Simulation summary

Q: What does rev-vdW-DF2//r²SCAN+rVV10 give for the reaction O-H* + O-Ni(acac)* → (O)2Ni* + Hacac (later ligand exchange; following O-H* + Ni(acac)2 → O-Ni(acac)* + Hacac; the grafted Ni is bonded to one O, one OH and one Si of the surface) on amorphous SiO<sub>2</sub> with 4.1×10¹⁴ OH/cm² (1.45 nm² slab cell) (remark: r2SCAN+rVV10 missed its lab check on barriers; a second program differs on some of this step's energies; a spin crossing wasn't calculated; a structure isn't fully relaxed; its electronic state is in doubt; one patch of a glass that a learned potential made; the path ends above the lowest product, and the step's own rise may be far lower)?
A: The max(E<sub>j</sub> − E<sub>i</sub>) over all states i and later states j of the reaction path, including the desorbed state is 3.00 eV.

Task: estimate the rev-vdW-DF2//r²SCAN+rVV10 result for the ligand transfer F* + BCl3 → Cl* + BFCl2, which hands Cl to a top Sn atom (originally bonded to 6 F; already with 2 Cl in place of as many F) on (001) SnF<sub>4</sub> surface (lateral cell area of 1.65 nm²) (remark: r2SCAN+rVV10 missed its lab check on barriers; includes a rearrangement after desorption).
Answer: largest cumulative energy rise from any state to a later one on the reaction and desorption pathway 0.46 eV

Q: What does ωB97M-V//r²SCAN+rVV10 give for the ligand transfer F* + AlCl2(CH3) → Cl* + AlFCl(CH3), which hands Cl to a top Zr atom (originally bonded to 5 F and 3 O) on fluorinated (-111) facet of m-ZrO<sub>2</sub> carrying 18.0 F per square nanometre (lateral cell area of 1.33 nm²) (remark: r2SCAN+rVV10 missed its lab check on barriers; a higher saddle may lie on the way; a more strongly bound state lies off this path; the barrier may be largely the molecule's release from another site; the starting site has a lower form; the surface is metastable, as it has a lower form)?
A: The largest cumulative energy rise from any state to a later one on the reaction and desorption pathway is 1.62 eV.

Task: estimate the HSE06-D3(BJ)//r²SCAN+rVV10 with a ωB97M-V cluster correction result for the reaction SiH3(g) + H* → SiH4(g) (abstraction by a radical) at a surface Ge atom on Ge(001)-(2×1)-H surface (2.56 nm² slab cell) (remark: r2SCAN+rVV10 missed its lab check on barriers; no saddle was found).
Answer: max(E<sub>j</sub> − E<sub>i</sub>) over all states i and later states j of the reaction path, including the desorbed state 0.31 eV

Task: estimate the RPBE on rescaled rev-vdW-DF2 geometries result for diffusion of subsurface O toward the Si-terminated ZrSi<sub>2</sub>(021) surface (a, b, c with c < a < b, 9.8 atoms of O per nm² adsorbed (6 per cell), weakest-bound atom's move from its most favourable site 2.58–5.16 Å below the surface to its most favourable site at most 2.58 Å below, the others remaining on the surface) (remark: not checked against measurements).
Answer: ZPE-uncorrected overall barrier 1.02 eV

Task: estimate the BEEF-vdW on rescaled rev-vdW-DF2 geometries result for outward F transport at the C49-TiSi<sub>2</sub>(021) surface terminated by Si (axes a < c < b, 1.2 F atoms/nm², from its most stable site up to 2.37 Å deep to that on the surface) (remark: not checked against measurements; the real surface would probably be partly covered by its own adatoms; a host atom moved far off its site; metastable, as a structure with a displaced host atom lies lower).
Answer: ZPE-uncorrected overall barrier 0.27 eV